Ac$_{2}$HfO$_{2}$N$_{2}$ [I4/mmm, no. 139] by r²SCAN shifted to the HSE06 gap => refractive index at 589 nm (across c) 2.66, refractive index at 589 nm (along c) 2.41
anti-Ruddlesden-Popper Sr$_{4}$P$_{2}$O by r²SCAN+rVV10 shifted to the HSE06 gap => refractive index at 589 nm (across c) 3.00, refractive index at 589 nm (along c) 2.71